crystal  symmetry  method  volume [Å³ per atom]
orthorhombic Hf₂NS  Pmm2  LDA  13.9